demicheleite-(Br) (bismuth sulfide bromide) [Pnma, #62], S-site I, substitution level 1/8 by PET-MAD-S 1.6+D3(BJ) (machine-learned potential) => energy of substitution 0.68 eV
L12 Pd3Au [Pm-3m] by SevenNet-l3i5 (machine-learned potential) => B0 157 GPa